| compound | symmetry | case | theory | remark | result |
|---|---|---|---|---|---|
| diamond cubic Si | Fd-3m | W migration by the interstitial mechanism, path: the lowest for long-range travel, charge +1 | r2SCAN | a change of spin could lower the barrier; it may have changed its form; this method missed its lab check | minimum hopping barrier among orientations at ε<sub>biaxial</sub> = -2% in the (001) plane 2.304 eV |
| the reaction PF2* → PF* + F* on Rh(211) | - | - | rev-vdW-DF2 | this method missed its lab check | intrinsic activation energy of the surface step, from the adsorbed reactant 0.39 eV |